First-principles data

PBEsol gives IrCoGe2(100) surface (No. 4) (4.7 Å film) a nearest-neighbor distance averaged over all atoms of 2.394 Å, a film thickness measured between the outermost atomic centers of 3.044 Å and a shortest interatomic distance d_min of 2.350 Å.